At the r2SCAN ΔSCF on r2SCAN+rVV10 geometries level, a surface Ru atom (bonded to 2 H and 9 Ru; level with the adsorbate-free surface's top heavy atom; one of 3 alike) beside reacted Hf(NEt2)4 (turned into C16H41HfN4 (with H from the slab, with no bond to the surface)) on Ru(0001)-(1×1)-H with H in all fcc hollows (coverage 0.63 × 10¹⁴ cm⁻²) (remark: its lab check passed, but had no case like this; other products may be lower) shows a Ru 3d5/2 BE (vs. E$_F$, one-point calibration to experiment) of 279.71 eV, a Ru 3d5/2 chemical shift referenced to the substrate's own Ru 3d5/2 line of -0.28 eV, an initial-state part of BE(Ru 3d5/2) − BE(substrate Ru 3d5/2) of -0.21 eV and a final-state component of the Ru 3d5/2 CLS (referenced to the substrate line) of -0.07 eV.